First-principles data

CsRbAgSb (P21/m) / r2SCAN / calculated lowest direct bandgap 1.395 eV